| Crystal | System | Method | Remark | TS distance between the two N atoms that become bonded [angstrom] | Length of the shortest of 6 scissile N–Ga bonds in the TS geometry [angstrom] | Length of the longest of 6 scissile N–Ga bonds in the TS geometry [angstrom] | Lower bound on ν_imag at the transition state [cm-1] |
|---|---|---|---|---|---|---|---|
| clean GaN(0001) with N adatoms, strained by +3.0% in its plane | reaction 2 N (adatoms) → N2(g) (desorption of a group V dimer) at two adatoms in neighbouring hollows (bare N and bare N), not counting the cost of moving one adatom there from the 2×2 pattern, 1.11 nm² cell | r2SCAN+rVV10 | the surface rearranged as it relaxed | 2.15 | 1.94 | 3.28 | 289 |